{"formula": "IGZO", "sg": "R3m, rhombohedral", "case": "germanium replacing zinc, under the most favourable growth conditions for the dopant, Δμ_Ge = 0 eV and Δμ_Zn = -0.42 eV relative to the elemental phases", "xc": "r2SCAN with HSE06 band edges + a hydrogenic model with r2SCAN's band mass", "remark": "not checked against measurements", "formation energy in the +1 charge state with the Fermi level at the valence band maximum [eV]": -2.47, "formation energy in the 0 charge state with the Fermi level at the valence band maximum [eV]": 0.53}